Calculations on a small hole polaron in tetragonal AlAs3In2 (space group I-4m2, No. 119) with r²SCAN+rVV10 (remark: no self-trapped carrier was found) yield a self-trapping energy of 0.00 eV.

Calculations on the neutral point defect V_Ga in hexagonal GaHf5Sb3 (space group P6_3/mcm, No. 193) (under gallium-rich conditions) with r²SCAN yield an E_f (unrelaxed) of 1.78 eV.